Calculated properties

According to r2SCAN, Y6Co2In (Immm, no. 71) has a crystallographic density Dx of 5.47 g/cm^3, an energy relative to competing phases of 13 meV per atom, a cohesive energy (E_coh) of 4.29 eV atom⁻¹ and a DOS at the Fermi level of 0.67 per eV per atom.